DFT results

- CuAu-I ordered InGaAs2 [P-4m2], (001) biaxial strain, ε∥ = +1.6%, ε⊥ = 0: LDA strain energy 5.541 meV/atom, half-trace of the in-plane stress tensor (compression negative) 2.157 GPa
- MoSeTe [P-6m2], +4.5% shear strain between [11-20] and [0001]: r2SCAN+rVV10 strain energy 2.346 meV/atom, shear stress 0.682 GPa